1. α-AgGaO2 (R-3m): r2SCAN meta-GGA (remark: doubtful) static dielectric constant ε0 10.6
2. tetragonal BeGaAlSe4 (I-4): DFT (PBEsol) static dielectric constant ε0 9.8
3. SrMgO2 (P3121): r²SCAN+D4 static dielectric constant ε0 11.1
4. BaCdO2 (Pnma), on the lattice of SrCdO2: r²SCAN+D4 static dielectric constant ε0 12.7
5. monoclinic indium disilicate (In2Si2O7) (C2/m), uniaxial strain ε = -2.4% along [010]: r2SCAN meta-GGA static dielectric constant ε0 8.7
6. monoclinic CdZn2Te3 (Cc), (001) biaxial strain, ε = +0.75%: DFT (PBEsol) (remark: doubtful) static dielectric constant ε0 11.9
7. triclinic GaPS2TeSe (P1): r2SCAN meta-GGA static dielectric constant ε0 9.2
8. triclinic ordered CsGaBr0.5Cl2.5 (P1): DFT (PBEsol) static dielectric constant ε0 6.1
9. tetragonal Li5PS (P4/mmm), +1.6% uniaxial deformation along [001], cell otherwise fixed: r2SCAN meta-GGA static dielectric constant ε0 15.4
10. antifluorite dimagnesium carbide, (110) biaxial strain, ε = +1.5%: r²SCAN+D4 static dielectric constant ε0 15.8
11. rhombohedral Cs2Rb2BeAsP (R3m), (0001) biaxial strain, ε = +0.75%: r2SCAN meta-GGA static dielectric constant ε0 8.6
12. monoclinic AuAlS2 (C2/c), (001) biaxial strain, ε = -1.5%: r2SCAN meta-GGA static dielectric constant ε0 11.2
13. MgLu2GeO6 (R3): r2SCAN meta-GGA static dielectric constant ε0 13.4
14. orthorhombic KHg2InSe4 (I222), applied [100]–[010] shear of +3%: DFT (PBEsol) static dielectric constant ε0 11.0
15. monoclinic Lu4N2O3 (C2/m): DFT (PBEsol) static dielectric constant ε0 20.1
16. tetragonal ordered BeZn0.5Hg0.5Se2 (I-4): DFT (PBEsol) static dielectric constant ε0 11.5
17. monoclinic ordered AgAlS1.5Se0.5 (C2): r2SCAN meta-GGA static dielectric constant ε0 7.9
18. rhombohedral ordered In0.2Al0.8P0.8As0.2 (R3m), uniaxial strain ε = +2% along [1-100]: r2SCAN meta-GGA static dielectric constant ε0 10.2
19. triclinic calcium pyroantimonate (Ca2Sb2O7) (P-1): r2SCAN meta-GGA static dielectric constant ε0 9.4
20. InAl3N4 (Pmm2): r2SCAN meta-GGA static dielectric constant ε0 9.0
21. wurtzite-derived Zn2PN3, uniaxial strain ε = +1% along [100]: DFT (PBEsol) static dielectric constant ε0 11.0
22. Ca2SnS3 (Immm): DFT (PBEsol) static dielectric constant ε0 56.1
23. orthorhombic indium vanadate (InVO4) (Cmcm), uniaxial strain ε = -0.8% along [100]: r2SCAN meta-GGA static dielectric constant ε0 8.8
24. triclinic Mg4Cd2TeSe5 (P1), uniaxial strain ε = +1% along [001]: DFT (PBEsol) static dielectric constant ε0 8.5
25. SrHSCl (P63mc): r2SCAN meta-GGA static dielectric constant ε0 5.1
26. monoclinic silver plumbite (Ag2PbO2) (C2/c): r2SCAN meta-GGA static dielectric constant ε0 12.0
27. monoclinic ZrGe2O6 (Cm): r2SCAN meta-GGA static dielectric constant ε0 42.9
28. Cs4Pt2S2TeSe (Cm), at 4 GPa: DFT (PBEsol) (remark: doubtful) static dielectric constant ε0 9.6
29. triclinic B5P2AsBiSb (P1): r2SCAN meta-GGA static dielectric constant ε0 11.5
30. MgO (Fm-3m), +4.5% shear strain between [001] and [110]: DFT (PBEsol) static dielectric constant ε0 10.4; vs measured: unstrained MgO (Fm-3m): static permittivity = 9.83
31. orthorhombic K2MgH3F (Immm), (001) biaxial strain, ε = +2%: DFT (PBEsol) static dielectric constant ε0 8.3
32. PbCdSe2 (Pmc21): DFT (PBEsol) static dielectric constant ε0 13.4